Calculated properties

Compound  Space group  System  Theory  Remark  Conduction band minimum below the vacuum level [eV]  observed
TeSe  P212121  (100) facet, slab thickness = 9.5 Å  LDA  -  4.81  -
indium aluminum arsenide In2AlAs3  Imm2  (010) facet, slab thickness = 12.6 Å  HSE06@PBE  -  3.77  -
lithium niobium oxide Li2NbO3  C2/m  (010) facet, slab thickness = 8.8 Å  r²SCAN  -  2.78  -
Fr2HgF2Cl2  I4/mmm  (100) facet, slab thickness = 9.9 Å  r2SCAN+D3(BJ)-ATM  -  2.81  -
Hg2Zn2S3Te  P3m1  (11-20) facet, slab thickness = 8.1 Å  r2SCAN+D4  -  4.17  -
Bi2O2Se (bismuth oxyselenide)  C2/c  (100) facet, slab thickness = 8.3 Å  r²SCAN  -  2.62  -
cesium platinum oxide Cs4PtO4  C2/m  (010) facet, slab thickness = 6.6 Å  r²SCAN  -  1.44  -
Ga3N2P  Imm2  (100) facet, slab thickness = 8.5 Å  r²SCAN  -  3.85  -
lithium barium gallium phosphide LiBaGaP2  C2/m  (100) facet, slab thickness = 21.6 Å  HSE06  -  2.45  -
SrZnO2 (strontium zincate)  P3121  (10-10) facet, slab thickness = 11.4 Å  PBEsol  -  2.39  -
SiS2 (silicon(IV) sulfide)  Pna21  (110) facet, slab thickness = 13.9 Å  GAM  -  5.08  -
CdHg2SSe2  Cmc21  (100) surface, 19.2 Å film  r²SCAN  -  5.02  -
SiO2 (silicon(IV) oxide)  P21/c  (001) facet, slab thickness = 12.3 Å  HSE06  -  2.02  SiO2 (amorphous): electron affinity 0.9 eV (300 K, approximate)
CdZn4S2Se3  R3m  (11-20) facet, slab thickness = 7.9 Å  PBEsol  -  3.92  -
barium calcium arsenide BaCaAs2  P-6m2  (11-20) facet, slab thickness = 9.4 Å  HSE06  -  2.50  -
BaCa3Se4  P4/mmm  (110) surface, 6.1 Å film  PBEsol  -  2.33  -
AlBN2  P-4m2  (100) facet, slab thickness = 9.8 Å  LAK  -  3.00  -
K2NiO2  I4/mmm  (110) surface, 11.1 Å film  LDA+U  -  2.53  -
MnOF2  P21/c  (010) facet, slab thickness = 9.8 Å  HSE06  -  5.85  -
calcium magnesium telluride Ca4MgTe5  R-3m  (11-20) facet, slab thickness = 6.6 Å  HSEsol  -  2.91  -
Ga3BN3P  P3m1  (11-20) facet, slab thickness = 7.9 Å  PBEsol  -  4.14  -
MgZrTiO5  C2/m  (100) surface, 10.0 Å film  HSEsol  -  3.95  -
Bi2Sb2S3Se3  Pmc21  2D slab, 1L nanosheet  rVV10  doubtful  4.86  -
calcium lead telluride Ca4PbTe5  I4/mmm  (100) facet, slab thickness = 9.0 Å  HSE06  -  3.08  -
Cd2Hg2STe3  R3m  (11-20) facet, slab thickness = 11.2 Å  r²SCAN  -  4.50  -
CuBSSe  Cc  (010) facet, slab thickness = 7.2 Å  PBEsol  -  4.04  -
Ga3Al2As4Sb  Cm  (010) facet, slab thickness = 8.2 Å  r²SCAN  -  4.00  -
Ge2Bi2Se5  Cm  (010) facet, slab thickness = 5.7 Å  HSE06  -  3.34  -
zirconium tin selenide ZrSn2Se6  P-31m  2D slab, 1L nanosheet  LDA  -  6.06  -
ScSCl  Pmmn  2D slab, N = 3 layers  rev-vdW-DF2  -  4.93  -
magnesium lead sulfide Mg2PbS3  P-3m1  (11-20) facet, slab thickness = 5.7 Å  HLE17  -  4.67  -
KGeNO  Pca21  (100) facet, slab thickness = 5.7 Å  HSE06  -  1.46  -